Calculated properties

| Crystal | Case | Functional | Remark | Result |
|---|---|---|---|---|
| formation of RuH(CH2CHCH2)2I from Ru(CH2CHCH2)2 and HI by gas-phase oxidative addition | - | r2SCAN-D4//ωB97X-D3(BJ) | the same calculation in ωB97M-V missed its lab check on transition metals' reaction enthalpies; a species has a lower, rearranged form | enthalpy change of the reaction at 298 K -182.0 kJ/mol |
| protolysis of Ir(acac)(CO)2 by PH3 in the gas phase, giving Ir(PH2)(CO)2 and Hacac | Hacac: acetylacetone (enol), acac: acetylacetonate | ωB97M-V//ωB97X-D3(BJ) | this method missed its lab check on transition metals' reaction enthalpies | enthalpy change of the reaction at 298 K 147.2 kJ/mol; Δ_rG(100 °C, 1 bar) 129.1 kJ/mol; Δ_rG(200 °C, 1 bar) 124.0 kJ/mol; Δ_rG(300 °C, 1 bar) 118.9 kJ/mol; Δ_rG(400 °C, 1 bar) 113.7 kJ/mol |
| gas-phase proton-transfer reaction SiH2I2 + PH3 → PH2SiHI2 + H2 | - | CCSD(T)//ωB97X-D3(BJ) | - | enthalpy change of the reaction at 298 K -13.5 kJ/mol |
| vapor-phase ligand metathesis of AlF3 with Ga(CH3)3 giving Al(CH3)F2 and Ga(CH3)2F | - | CCSD(T)//ωB97X-D3(BJ) | not checked against measurements | enthalpy change of the reaction at 298 K 43.7 kJ/mol |